Task: estimate the LDA result for sphalerite-type ZnTe.
Answer: calculated bandgap energy 1.29 eV
Experimentally, it has a band gap of 2.25 eV (zinc blende).